First-principles data

We ran r²SCAN on HSE06 geometries on a pair made of P-site S and P-site S (S_{P}–S_{P}) in zinc-blende GaP (charge +1, spin 1/2, about C2v symmetry, nucleus: P with 4 Ga at 2.35 to 2.36 Å, 9.7 Å from the atom with the most spin, mean of 4 alike) (remark: this charge is never the stable one; the isotropic part lacks core polarization) and found that its ³¹P isotropic hyperfine interaction a_iso is 8.59 MHz and its ³¹P dipolar HFC A_dip (A∥ = A_iso + 2A_dip) is 0.20 MHz. When a pair made of P-site N and the In vacancy (N_{P}–V_{In}) in cubic InP (F4̄3m, cubic) (charge -2, spin 1/2, about Cs symmetry, nucleus: P with 3 In at 2.55 to 2.56 Å, with the most spin) is calculated with PBEsol on HSE06 geometries (remark: the isotropic part lacks core polarization; in a test radical the isotropic part was over 25% off the all-electron value), the ³¹P isotropic hyperfine interaction a_iso is 230 MHz and the ³¹P dipolar HFC A_dip (A∥ = A_iso + 2A_dip) is 184 MHz. When a pair made of Ga-site Li and N-site P (Li_{Ga}–P_{N}) in wurtzite GaN (charge +1, spin 1/2, about C1 symmetry, nucleus: P with 1 N at 1.75 Å, 1 Li at 2.28 Å and 2 Ga at 2.32 to 2.33 Å, part of the defect and with the most spin) is calculated with r²SCAN on HSE06 geometries (remark: this charge is never the stable one; the isotropic part lacks core polarization), the ³¹P isotropic hyperfine interaction a_iso is 342 MHz and the ³¹P dipolar HFC A_dip (A∥ = A_iso + 2A_dip) is 175 MHz. We ran r²SCAN on HSE06 geometries on a pair made of Si-site P and a Si antisite on the Hf site (P_{Si}–Si_{Hf}) in hafnon (HfSiO₄) (charge 0, spin 1/2, about C1 symmetry, nucleus: P with 4 O at 1.50 to 1.57 Å, part of the defect, 3.39 Å from the atom with the most spin) (remark: the isotropic part lacks core polarization) and found that its ³¹P isotropic hyperfine interaction a_iso is 0.22 MHz and its ³¹P dipolar HFC A_dip (A∥ = A_iso + 2A_dip) is 2.04 MHz.